DFT results

crystal, symmetry, theory, remark, result
Li8SF6, R-3, PBEsol+D3(BJ), doubtful: it includes the strain energy of another functional's geometry, formation enthalpy -2.6 eV atom⁻¹
Mg2GeSiN4, I-4, PBEsol+U, -, me* 0.36 m_0
cubic Cs2LiInCl6, Fm-3m, HSE, -, calculated minimum direct band gap 4.339 eV
monoclinic ordered Cd0.5Zn0.5Se0.75Te0.25, C2, LDA, -, volume 25 Å³ per atom